Simulation summary

Formula & Space group & Functional & Im ε$_{inter}$ at ħω = 3 eV & Im ε$_{inter}$ at ħω = 5 eV \\
\hline
Y$_{2}$Pt$_{6}$Si & C2/m & r2SCAN & 14 & 7.5 \\